First-principles data

Calculations on the reaction CH3CHCH2* → CH3CHCH* + H* on Al-terminated NiAl(100) with optB88-vdW//rev-vdW-DF2 (remark: not checked against measurements) yield a ΔEr (each adsorbed species calculated separately) of 0.06 eV.